DFT results

At the r²SCAN level, Ba3MgSb2O9 (P63/mmc) shows a magnetic moment per atom of 0.0 μ_B/atom.